Compound, Space group, Case, Functional, Remark, E_f [eV]
Ca2Zn7Al, P-4m2, "neutral interstitial Ca, 30-atom cell, from the pure elements", DFT-r2SCAN, doubtful, 1.8